crystal  space group  theory  result
Cs2MgZnCl6  R-3m  r²SCAN+rVV10  average Cs Bader charge 0.87 e; average Mg Bader charge 1.74 e; average Zn Bader charge 1.24 e; average Cl Bader charge -0.79 e
ZrCo12B6  R-3m  DFT (r2SCAN)  nearest-neighbour bond length d(Co–B) 1.98 Å; nearest-neighbour bond length d(Zr–B) 2.95 Å
Bi3CoO7  Ama2, No. 40  r²SCAN with spin–orbit coupling  spin-orbit-induced spin splitting in the valence band 26 meV; CB spin splitting 0.00 meV; k-linear conduction-band spin-splitting coefficient 0.10 eV Å
HfTi2IrAu2Al3  Amm2  DFT (r2SCAN)  ⟨V_Bader⟩(Hf) 14.0 Å^3; ⟨V_Bader⟩(Ti) 10.9 Å^3; ⟨V_Bader⟩(Ir) 34.2 Å^3; ⟨V_Bader⟩(Au) 30.4 Å^3; ⟨V_Bader⟩(Al) 7.1 Å^3
C4H6N4O8  P-1, No. 2  r²SCAN+rVV10 shifted to the HSE06 gap  static refractive index n(0) 1.69; clamped-ion dielectric permittivity ε(∞) 2.84; real refractive index (589 nm) 1.71; optical anisotropy Δn in the long-wavelength limit 0.067; double refraction for 589 nm light 0.073; reciprocal dispersive power 35
Ce4NbO10  R-3m, No. 166  r²SCAN+U  cell volume per atom 12.9 Å³ per atom
Ag6Al5Mg  Cmmm, No. 65  DFT (r2SCAN)  shear modulus 19.1 GPa; elastic modulus (E) 53.7 GPa; Poisson's ratio σ 0.40; mass density 6.72 g cm⁻³; B 93.4 GPa; A^U 0.73
Cu2YZr  P4/mmm, No. 123  DFT (r2SCAN)  small-sphere absorption in water over the 400–700 nm range 22 μm²/μm³; small-sphere absorption in water over the 700–1350 nm range 7.3 μm²/μm³
Bi3FO4  C2/m, No. 12  r²SCAN+rVV10  EFG V_zz (F) -3.41 ×10²¹ V/m²; quadrupole asymmetry parameter for fluorine 0.13
Cs2CuNbTe4  Fddd, No. 70  r²SCAN+rVV10  Cu NQCC (absolute value) 6.36 MHz; maximum copper nuclear quadrupole resonance (NQR) frequency 3.21 MHz; EFG V_zz (Nb) -3.41 ×10²¹ V/m²; quadrupole asymmetry parameter for niobium 0.17; Nb NQCC (absolute value) 26.4 MHz; maximum niobium nuclear quadrupole resonance (NQR) frequency 4.39 MHz
Cr4Al13Ge4  F-43m  DFT (r2SCAN)  formation energy per atom -0.05 eV per atom
CdF6FeK2  I4/mmm, No. 139  hybrid DFT (HSE06)  calculated E_g 2.51 eV
Mg5Rh2ZnIn2  P4/mbm  DFT (r2SCAN)  number of 4d electrons per rhodium atom in filled states 8.8; centroid of the occupied Rh 4d PDOS (E_F = 0) -2.41 eV; number of 3d electrons per zinc atom in filled states 10; centroid of the occupied Zn 3d PDOS (E_F = 0) -7.51 eV; number of 5s electrons per indium atom in filled states 1.5; centroid of the occupied In 5s PDOS (E_F = 0) -5.86 eV
Ga6RuSr  P4/mmm, No. 123  DFT (r2SCAN)  intraband plasma frequency 4.83 eV; root-mean-square Fermi velocity 6.35 ×10⁵ m/s; ρλ 14.1 ×10⁻¹⁶ Ω m²; lowest free-carrier plasma energy 4.19 eV; plasma frequency along the direction where it is highest 5.12 eV; product of bulk resistivity and mean free path (ρ_0λ) along the optimal axis 12.7 ×10⁻¹⁶ Ω m²
Hg4SiS6  Cc  DFT (r2SCAN)  calculated E_g 0.72 eV
Al2CoFeIr2V2  P-4m2, No. 115  DFT (r2SCAN)  reflectance dip wavelength 580 nm; reflectivity at the dip 48 %
AgLa7  Fm-3m, No. 225  DFT (r2SCAN)  EFG V_zz (Ag) 0.00 ×10²¹ V/m²
S8TeTi3  R-3m, No. 166  r²SCAN+rVV10  calculated min. direct gap (incl. SOC) 0.73 eV
PbMnIn4S8  R3m  DFT (r2SCAN)  N(E_F) 0.11 per eV per atom
AlRhTiZn  F-43m, No. 216  DFT (r2SCAN)  elastic tensor component C11 189 GPa; elastic tensor component C12 156 GPa; elastic tensor component C44 106 GPa
Ag2Mg4Rh  R-3m, No. 166  DFT (r2SCAN)  Re ε_r at 633 nm wavelength -12; dielectric loss factor ε″ at 633 nm wavelength 18
S4TaY  C2/c, No. 15  r²SCAN+rVV10  intralayer electron effective mass 0.88 m0; conduction-band density-of-states effective mass 1.2 m0; effective density of states for electrons at room temperature 3.4e+19 cm^-3; energy separation to the next conduction band 0.13 eV; hole mass 0.88 m0; m_h* (∥ layers) 0.73 m0
C14H11Cl2NO  Cc, No. 9  r²SCAN+rVV10  E_hull 236 meV atom⁻¹; cohesive energy (E_coh) 5.08 eV per atom; mass density 1.54 g cm⁻³
F6NaTl3  Fm-3m, No. 225  DFT (r2SCAN)  formation energy per atom -2.21 eV per atom